Task: estimate the WC result for B1 zirconium nitride (-1.5% biaxial strain in the (001) plane).
Answer: min. optical phonon freq. at Γ (imag. as negative) 485.1 cm^-1

Task: estimate the PBEsol result for NbTaRuC [P-6m2].
Answer: min. optical phonon freq. at Γ (imag. as negative) 44.96 cm^-1